First-principles data

AlScAs₂ (R3̄m, no. 166), tin-for-aluminum substitution, 1 in 7
functional: PET-MAD-S 1.6 (machine-learned potential)
energy of substitution: 1.08 eV

W₂TiHfO₈ (P1, no. 1)
functional: PET-OMat-S (machine-learned potential)
GH: 95.94 GPa
Hill Young's modulus EH: 249.4 GPa
highest phonon frequency at q = 0 for the cell used in the calculation: 753.4 cm^-1
excess enthalpy over a mechanical mixture of Pc HfWO₄ and Pc TiWO₄: 4.327 meV/atom
Poisson's ratio (Voigt–Reuss–Hill average): 0.300
vL (polycrystal): 6.148 km/s

Nb3W2C2N3 (P3m1), neutral O interstitial, 40-atom cell, from the pure elements
functional: DFT (PBE)
formation energy E_f: 3.71 eV

Ti₃HfN₄ (Cmmm, no. 65), under +1% of biaxial strain in the (001) plane ({110} on the underlying cubic axes)
functional: DFT (r2SCAN)
DOS within ~0.4 eV of EF: 0.415 states/eV per atom

GeBi₂Te₄ (R3m, no. 160), atomically thin sheet, 2 layers
functional: vdW-DF-C09
calculated energy gap: 0.00 eV
observed: bulk GeBi2Te4 (R-3m): band gap 0.23 eV

WZrC (P3m1, no. 156), neutral tungsten vacancy, 27-atom cell, from the pure elements
functional: DFT (PBEsol)
formation energy E_f: 3.82 eV

PbSnSi₂CGe₃ (Pm, no. 6)
functional: PBE+D3(BJ)
remark: doubtful: it includes the strain energy of another functional's geometry
excess enthalpy over a mechanical mixture of Amm2 SnSi₃CGe₃ and Amm2 SnPb₃CGe₃: 31.04 meV/atom

zinc-blende ZnSe(110) surface (F4̄3m, no. 216), 11.8 Å film
functional: revPBE
remark: doubtful: it includes the strain energy of another functional's geometry
E_surf: 0.18 J m⁻²
observed: surface energy 0.6 J/m² ((110) face, fracture energy, fracture experiments)